Calculated properties

Calculations on the surface reaction between MoBr4* and BH2* giving MoBr3* and BH2Br* on molybdenum (110) with optB88-vdW//rev-vdW-DF2 (remark: the same calculation in rev-vdW-DF2 missed its lab check; only an estimate, as no saddle converged; a reactant or product has no intact minimum; further bonds break past the saddle) yield an activation barrier from the separately adsorbed reactants of 0.72 eV.
With RPBE//rev-vdW-DF2, we obtain for C6H6* + O* → cyclo[CCHCHCHCHCH]* + OH* on the Ru(10-11) surface an activation barrier from the separately adsorbed reactants of 1.59 eV.